Cd3TeSSe (Cm) by r²SCAN -> mass per unit volume 5.384 g/cc, nearest-neighbor distance averaged over all atoms 2.629 angstrom, cell length a 16.20 angstrom, unit cell dimension b 4.385 angstrom, c-axis length 10.38 angstrom, lattice angle β of the conventional cell 105.5 degrees
In3S3Sb3SeTe5 (Cm, #8) by PBE+D3(BJ) -> mass per unit volume 6.126 g/cc, nearest-neighbor distance averaged over all atoms 2.781 angstrom, cell length a 20.92 angstrom, unit cell dimension b 4.108 angstrom, c-axis length 10.78 angstrom, lattice angle β of the conventional cell 117.0 degrees
AlB3Sb4 (P-43m, #215) by GGA-PBE -> mass per unit volume 5.351 g/cc, nearest-neighbor distance averaged over all atoms 2.375 angstrom, cell length a 5.535 angstrom, avg. distance from B to its 4 NNs 2.351 angstrom, avg. distance from Al to its 4 NNs 2.547 angstrom
AgAuCu2La4Se8 (P2, #3) by GGA-PBEsol -> mass per unit volume 7.195 g/cc, nearest-neighbor distance averaged over all atoms 2.594 angstrom, cell length a 7.576 angstrom, unit cell dimension b 6.426 angstrom, c-axis length 7.676 angstrom, lattice angle β of the conventional cell 90.22 degrees
Na2AgCuI4 (P-42m) by GGA-PBE -> mass per unit volume 3.944 g/cc, nearest-neighbor distance averaged over all atoms 2.792 angstrom, cell length a 6.646 angstrom, c-axis length 6.911 angstrom, avg. distance from Na to its 4 NNs 3.075 angstrom, avg. distance from Ag to its 4 NNs 2.894 angstrom
Al2AsB3InSb5 (P1, #1) by r²SCAN -> mass per unit volume 5.220 g/cc, nearest-neighbor distance averaged over all atoms 2.322 angstrom, cell length a 6.941 angstrom, unit cell dimension b 6.943 angstrom, c-axis length 7.123 angstrom, avg. distance from Sb to its 3 NNs 2.442 angstrom
GeS3Sc2Te (Imm2, #44) by LDA -> mass per unit volume 4.327 g/cc, nearest-neighbor distance averaged over all atoms 2.459 angstrom, cell length a 5.317 angstrom, unit cell dimension b 5.375 angstrom, c-axis length 10.38 angstrom, avg. distance from Te to its 4 NNs 2.717 angstrom
B4CoCr3FeMo (Pm, #6) by GGA-PBE -> mass per unit volume 7.394 g/cc, nearest-neighbor distance averaged over all atoms 2.033 angstrom, cell length a 5.491 angstrom, unit cell dimension b 3.047 angstrom, c-axis length 5.502 angstrom, lattice angle β of the conventional cell 90.52 degrees
ordered SnSe1.75S0.25 (P1, #1) by GGA-PBEsol -> mass per unit volume 4.890 g/cc, nearest-neighbor distance averaged over all atoms 2.518 angstrom, cell length a 6.709 angstrom, unit cell dimension b 6.739 angstrom, c-axis length 8.229 angstrom, avg. distance from S to its 2 NNs 2.425 angstrom
GeN4Si2 (P1, #1) by LDA -> mass per unit volume 4.024 g/cc, nearest-neighbor distance averaged over all atoms 1.735 angstrom, cell length a 5.696 angstrom, unit cell dimension b 7.843 angstrom, c-axis length 7.875 angstrom, avg. distance from Ge to its 4 NNs 1.822 angstrom
AsCo4S4Sb3 (R3, #146) by GGA-PBEsol -> mass per unit volume 7.224 g/cc, nearest-neighbor distance averaged over all atoms 2.325 angstrom, cell length a 8.024 angstrom, c-axis length 9.946 angstrom, avg. distance from Sb to its 4 NNs 2.480 angstrom, avg. distance from As to its 4 NNs 2.393 angstrom
WMo3S6Te2 (Pm) by PBE+D3(BJ) -> mass per unit volume 6.627 g/cc, nearest-neighbor distance averaged over all atoms 2.452 angstrom, cell length a 5.557 angstrom, unit cell dimension b 3.232 angstrom, c-axis length 12.83 angstrom, lattice angle β of the conventional cell 90.04 degrees
ordered Ta0.25Nb0.75P (C2, #5) by GGA-PBEsol -> mass per unit volume 7.800 g/cc, nearest-neighbor distance averaged over all atoms 2.515 angstrom, cell length a 4.694 angstrom, unit cell dimension b 11.28 angstrom, c-axis length 4.694 angstrom, lattice angle β of the conventional cell 90.09 degrees
Fe8TiW3 (P3m1, #156) by LDA -> mass per unit volume 12.66 g/cc, nearest-neighbor distance averaged over all atoms 2.392 angstrom, cell length a 4.603 angstrom, c-axis length 7.478 angstrom, avg. distance from W to its 16 NNs 2.721 angstrom
SrHF (F-43m) by r²SCAN -> mass per unit volume 3.634 g/cc, nearest-neighbor distance averaged over all atoms 2.518 angstrom, avg. distance from F to its 4 NNs 2.518 angstrom, avg. distance from H to its 4 NNs 2.518 angstrom
Ac2O2BrCl (P4mm) by r²SCAN -> mass per unit volume 7.366 g/cc, nearest-neighbor distance averaged over all atoms 2.767 angstrom, avg. distance from Cl to its 13 NNs 3.453 angstrom, avg. distance from Br to its 13 NNs 3.494 angstrom
C5Hf2NbTaTi (Imm2, #44) by r²SCAN -> mass per unit volume 10.69 g/cc, nearest-neighbor distance averaged over all atoms 2.228 angstrom, cell length a 3.187 angstrom, unit cell dimension b 4.514 angstrom, c-axis length 15.95 angstrom, avg. distance from Ti to its 6 NNs 2.225 angstrom
ordered Sn0.25Ge0.5Si0.25O2 (Pm, #6) by GGA-PBE -> mass per unit volume 5.829 g/cc, nearest-neighbor distance averaged over all atoms 1.882 angstrom, cell length a 4.492 angstrom, unit cell dimension b 2.942 angstrom, c-axis length 9.055 angstrom, lattice angle β of the conventional cell 90.70 degrees
Al3N4Y (Pmmm, #47) by r²SCAN -> mass per unit volume 4.663 g/cc, nearest-neighbor distance averaged over all atoms 2.071 angstrom, cell length a 2.992 angstrom, unit cell dimension b 4.437 angstrom, c-axis length 6.060 angstrom, avg. distance from Al to its 6 NNs 2.129 angstrom
Pd4PtSr (Cmmm, #65) by GGA-PBEsol -> mass per unit volume 10.81 g/cc, nearest-neighbor distance averaged over all atoms 2.740 angstrom, cell length a 5.382 angstrom, unit cell dimension b 9.262 angstrom, c-axis length 4.365 angstrom, avg. distance from Pt to its 6 NNs 2.668 angstrom
LiH2N (Fddd) by GGA-PBEsol -> mass per unit volume 1.235 g/cc, nearest-neighbor distance averaged over all atoms 1.286 angstrom, cell length a 6.680 angstrom, unit cell dimension b 7.081 angstrom, avg. distance from Li to its 10 NNs 2.261 angstrom; vs measured: LiH2N (I-4): density = 1.178 g/cm³ (290.65 K)
O12Se4SnTi (P-1, #2) by GGA-PBEsol -> mass per unit volume 4.307 g/cc, nearest-neighbor distance averaged over all atoms 1.751 angstrom, cell length a 4.806 angstrom, unit cell dimension b 6.726 angstrom, c-axis length 8.529 angstrom, avg. distance from Ti to its 6 NNs 1.947 angstrom
Ag12AlSb2Si (Fmm2, #42) by GGA-PBEsol -> mass per unit volume 9.488 g/cc, nearest-neighbor distance averaged over all atoms 2.844 angstrom, cell length a 9.326 angstrom, unit cell dimension b 11.79 angstrom, c-axis length 10.14 angstrom, avg. distance from Si to its 12 NNs 2.883 angstrom
ordered Cd0.2Mg0.3Zn0.5Te (Pm, #6) by GGA-PBEsol -> mass per unit volume 5.127 g/cc, nearest-neighbor distance averaged over all atoms 2.679 angstrom, cell length a 7.691 angstrom, unit cell dimension b 4.422 angstrom, c-axis length 18.29 angstrom, lattice angle β of the conventional cell 98.32 degrees